| compound | symmetry | method | remark | bulk modulus [GPa] |
|---|---|---|---|---|
| In4Cd3ZnMg4 | P-43m | DFT-PBEsol | - | 45 |
| HgCd2Mg2Te5 | Imm2 | DFT-PBEsol | - | 39 |
| VCaB4 | P6/mmm | SevenNet-0 (machine-learned potential) | - | 209 |
| Co2GaBiO6 | R3 | SevenNet-0 (machine-learned potential) | not the ground state | 135 |
| B6Ge | R-3m | DFT-HSE06 | - | 170 |
| CuPbBi | F-43m | DFT (LDA) | - | 69 |
| CuAsS | P-3m1 | DFT-HSE06 | - | 69 |
| Zr3HfGeSi | C2 | PET-MAD-S 1.6 (machine-learned potential) | - | 114 |
| K3NaN4Br2 | Cm | DFT-PBEsol | - | 18 |
| CaS3 | P-421m | PET-OMAD-S (machine-learned potential) | - | 52 |
| Y2SiSe | P4/mmm | DFT-HSE06 | - | 76 |
| Cu2Ga2Se3S | C2 | HSEsol | - | 77 |
| NaK3Se2 | P-4m2 | SevenNet-0 (machine-learned potential) | - | 18 |
| AlMo2 | Cmcm | DFT-HSE06 | - | 219 |
| Nb4Rh4BiSb3 | P-43m | DFT-PBEsol | - | 161 |
| Tl2CaBr4 | C2/m | DFT-PBEsol | - | 13 |
| ZnAgY4 | P4/mmm | DFT-HSE06 | - | 52 |
| LaOsH6 | R-3m | DFT-PBEsol | - | 63 |
| Ag3Fe3O4 | R-3m | PET-OMat-S (machine-learned potential) | not the ground state | 27 |
| AsSeBr | P6_3mc | PET-OMat-S+D3(BJ) (machine-learned potential) | - | 23 |
| Zn4Se3Te | R3m | DFT (LDA) | - | 66 |
| NbCuAl | P4/nmm | DFT-PBEsol | - | 139 |
| NaSr2O6I | R-3 | SevenNet-l3i5+D3(BJ) (machine-learned potential) | doubtful: the cell is unstable against strain in DFT | 79 |
| Li2Na2Cl3Br | P4/mmm | MACE-MPA-0+D3(BJ) (machine-learned potential) | - | 30 |